Calculated properties

| Formula | Symmetry | System | Theory | Result | expt. |
|---|---|---|---|---|---|
| tetragonal LiBa2PtO6 | P4/mmm | P4/mmm order with 67% unlike pairs | r2SCAN | calculated density 7.087 g/cm3; average nearest-neighbor distance ⟨d_NN⟩ 2.149 Å | - |
| triclinic C12H12Cl4AgN2 | P-1 | - | r2SCAN+D3(BJ) | calculated density 2.028 g/cm3; average nearest-neighbor distance ⟨d_NN⟩ 1.309 Å; cell parameter a 6.729 Å; b-axis length 7.266 Å; lattice parameter c 8.365 Å; average distance from the Ag site to its 4 nearest neighbors 2.455 Å | - |
| TaWRh4Ni2 | P1 | - | r2SCAN | calculated density 13.72 g/cm3; average nearest-neighbor distance ⟨d_NN⟩ 2.614 Å; cell parameter a 6.886 Å; b-axis length 6.887 Å; lattice parameter c 6.904 Å | - |
| tetragonal Co3Ni5 | P4/mmm | - | PBEsol | calculated density 9.415 g/cm3; average nearest-neighbor distance ⟨d_NN⟩ 2.434 Å; cell parameter a 2.436 Å; lattice parameter c 13.98 Å; average distance from the Ni site to its 12 nearest neighbors 2.451 Å | - |
| orthorhombic Lu4PdPtAl2 | Pmm2 | - | r2SCAN | calculated density 10.03 g/cm3; average nearest-neighbor distance ⟨d_NN⟩ 2.824 Å; cell parameter a 3.710 Å; b-axis length 4.368 Å; lattice parameter c 10.79 Å; average distance from the Lu site to its 7 nearest neighbors 2.994 Å | - |
| tetragonal Sc5In4Ge | P4/mmm | - | r2SCAN | calculated density 5.803 g/cm3; average nearest-neighbor distance ⟨d_NN⟩ 3.063 Å; cell parameter a 3.209 Å; lattice parameter c 21.02 Å; average distance from the Ge site to its 12 nearest neighbors 3.005 Å | - |
| VSnO2 | R-3m | - | r2SCAN | calculated density 6.167 g/cm3; average nearest-neighbor distance ⟨d_NN⟩ 2.110 Å; cell parameter a 3.071 Å; lattice parameter c 19.94 Å; average distance from the Sn site to its 2 nearest neighbors 2.307 Å | - |
| rhombohedral Pb2Mg5S4Se3 | R3m | - | r2SCAN | calculated density 3.947 g/cm3; average nearest-neighbor distance ⟨d_NN⟩ 2.570 Å; cell parameter a 4.138 Å; lattice parameter c 76.70 Å; average distance from the Pb site to its 4 nearest neighbors 2.878 Å | - |
| rhombohedral HgCl2 | R-3m | - | rev-vdW-DF2 | calculated density 5.811 g/cm3; average nearest-neighbor distance ⟨d_NN⟩ 2.708 Å; cell parameter a 3.935 Å; average distance from the Hg site to its 6 nearest neighbors 2.708 Å | HgCl2 (Pnma): density = 5.42 g/cm³ (293 K) |
| hunchunite (Au2Pb) | - | -1.5% biaxial strain in the (001) plane | r2SCAN | calculated density 15.47 g/cm3; average nearest-neighbor distance ⟨d_NN⟩ 2.967 Å; smallest first-neighbour distance of lead 3.296 Å; first-shell Pb bond distance (max.) 3.474 Å; ε_zz (z normal to the (001) plane) 2.166 % | - |
| tetragonal ZrGe5P8 | I-4 | - | r2SCAN | calculated density 4.219 g/cm3; average nearest-neighbor distance ⟨d_NN⟩ 2.356 Å; cell parameter a 8.866 Å; lattice parameter c 7.032 Å; average distance from the P site to its 3 nearest neighbors 2.421 Å | - |
| monoclinic Cu2GeSn3O6 | Cm | - | HSE06 | calculated density 5.650 g/cm3; average nearest-neighbor distance ⟨d_NN⟩ 1.993 Å; cell parameter a 13.91 Å; b-axis length 5.396 Å; lattice parameter c 5.165 Å; conventional unit cell angle β 98.69 deg | - |
| rhombohedral Li4RhAg3 | R-3m | - | r2SCAN | calculated density 6.632 g/cm3; average nearest-neighbor distance ⟨d_NN⟩ 2.560 Å; cell parameter a 4.322 Å; lattice parameter c 21.09 Å; average distance from the Li site to its 14 nearest neighbors 2.819 Å | - |
| orthorhombic TiNb5Ga2C2 | Amm2 | - | r2SCAN | calculated density 7.618 g/cm3; average nearest-neighbor distance ⟨d_NN⟩ 2.266 Å; cell parameter a 8.384 Å; b-axis length 3.255 Å; lattice parameter c 10.80 Å; average distance from the Nb site to its 2 nearest neighbors 2.196 Å | - |
| tetragonal Sc4In3N7 | I4/mmm | I4/mmm order with 38% unlike pairs | HSE06 | calculated density 6.214 g/cm3; average nearest-neighbor distance ⟨d_NN⟩ 2.238 Å; cell parameter a 3.224 Å; lattice parameter c 32.01 Å | - |
| tetragonal LaSb2 | P4/nmm | - | PBEsol | calculated density 7.239 g/cm3; average nearest-neighbor distance ⟨d_NN⟩ 3.202 Å; cell parameter a 4.519 Å; lattice parameter c 8.591 Å; average distance from the La site to its 9 nearest neighbors 3.301 Å | - |
| cubic ScSb | P213 | - | PBEsol | calculated density 6.080 g/cm3; average nearest-neighbor distance ⟨d_NN⟩ 2.944 Å; cell parameter a 5.668 Å; average distance from the Sc site to its 13 nearest neighbors 3.244 Å | - |
| tetragonal Ca5Ag4Al | P4/mmm | - | r2SCAN | calculated density 4.348 g/cm3; average nearest-neighbor distance ⟨d_NN⟩ 3.190 Å; cell parameter a 3.632 Å; lattice parameter c 19.08 Å; first-shell ⟨d⟩ at the Ag site 3.328 Å | - |
| tetragonal ordered LiBr0.5I0.5 | P4/mmm | - | PBEsol | calculated density 3.956 g/cm3; average nearest-neighbor distance ⟨d_NN⟩ 2.839 Å; cell parameter a 4.040 Å; lattice parameter c 5.677 Å; average distance from the Li site to its 6 nearest neighbors 2.851 Å | - |
| trigonal GaYN2 | P-3m1 | - | HSE06+D3 | calculated density 5.501 g/cm3; average nearest-neighbor distance ⟨d_NN⟩ 2.061 Å; cell parameter a 3.842 Å; average distance from the Y site to its 5 nearest neighbors 2.277 Å | - |
| cubic Rb2LiBiF6 | Fm-3m | - | HSE06 | calculated density 4.959 g/cm3; average nearest-neighbor distance ⟨d_NN⟩ 2.330 Å; cell parameter a 8.754 Å; average distance from the Bi site to its 6 nearest neighbors 2.255 Å | - |
| perovskite KZnF3 | - | +2.4% biaxial strain in the (110) plane | PBEsol | calculated density 3.906 g/cm3; average nearest-neighbor distance ⟨d_NN⟩ 2.198 Å; smallest first-neighbour distance of potassium 2.811 Å; first-shell K bond distance (max.) 2.938 Å; ε_zz (z normal to the (110) plane) -2.044 % | unstrained KZnF3 (perovskite, Pm-3m): density = 4.02 g/cm³ |
| orthorhombic Mn5Pt | Pmmm | - | r2SCAN | calculated density 11.45 g/cm3; average nearest-neighbor distance ⟨d_NN⟩ 2.306 Å; cell parameter a 2.532 Å; b-axis length 3.923 Å; lattice parameter c 6.857 Å; average distance from the Pt site to its 14 nearest neighbors 2.641 Å | - |
| tetragonal Nb3Cu4 | I4/mmm | - | r2SCAN | calculated density 8.644 g/cm3; average nearest-neighbor distance ⟨d_NN⟩ 2.619 Å; cell parameter a 3.222 Å; lattice parameter c 19.72 Å; first-shell ⟨d⟩ at the Nb site 2.845 Å | - |
| Zr3VS2Se6 | P3m1 | - | rev-vdW-DF2 | calculated density 5.177 g/cm3; average nearest-neighbor distance ⟨d_NN⟩ 2.607 Å; cell parameter a 3.660 Å; lattice parameter c 23.85 Å; average distance from the Zr site to its 6 nearest neighbors 2.659 Å | - |
| trigonal SrZn5Bi4 | P-3m1 | - | r2SCAN | calculated density 7.762 g/cm3; average nearest-neighbor distance ⟨d_NN⟩ 2.877 Å; cell parameter a 4.480 Å; lattice parameter c 15.39 Å; first-shell ⟨d⟩ at the Zn site 2.927 Å | - |
| monoclinic Ag2GeS3 | Cc | - | PBEsol | calculated density 4.937 g/cm3; average nearest-neighbor distance ⟨d_NN⟩ 2.308 Å; cell parameter a 6.702 Å; b-axis length 12.10 Å; lattice parameter c 6.664 Å; conventional unit cell angle β 106.8 deg | Ag2GeS3 (orthorhombic, Cmc21): density = 4.828 g/cm³ (calculated from lattice parameters, X-ray) |
| cubic TiNi2Al | Fm-3m | - | PBEsol | calculated density 6.454 g/cm3; average nearest-neighbor distance ⟨d_NN⟩ 2.523 Å; cell parameter a 5.827 Å; average distance from the Ni site to its 8 nearest neighbors 2.523 Å | density = 6.38 g/cm³ (DO3), a = 5.85 Å (L2_1 (Heusler)) |
| La6HfSc2 | C2/m | C2/m order with 33% unlike pairs | PBEsol | calculated density 6.860 g/cm3; average nearest-neighbor distance ⟨d_NN⟩ 3.377 Å; cell parameter a 11.57 Å; b-axis length 10.33 Å; lattice parameter c 9.880 Å; conventional unit cell angle β 115.3 deg | - |
| NiAs-type PtSn | - | - | r2SCAN | calculated density 12.81 g/cm3; average nearest-neighbor distance ⟨d_NN⟩ 2.748 Å; cell parameter a 4.140 Å; lattice parameter c 5.480 Å; average distance from the Sn site to its 6 nearest neighbors 2.755 Å | density = 13.18 g/cm³ (niggliite, nickeline group), a = 4.1, c = 5.43 Å (NiAs type) |
| Pd3Si4 | R-3m | - | PBEsol | calculated density 6.590 g/cm3; average nearest-neighbor distance ⟨d_NN⟩ 2.465 Å; cell parameter a 3.791 Å; lattice parameter c 26.22 Å; average distance from the Pd site to its 8 nearest neighbors 2.524 Å | - |
| tetragonal MgMoO4 | P4/nbm | - | r2SCAN | calculated density 4.785 g/cm3; average nearest-neighbor distance ⟨d_NN⟩ 1.873 Å; cell parameter a 5.172 Å; lattice parameter c 4.781 Å; average distance from the Mg site to its 8 nearest neighbors 2.246 Å | - |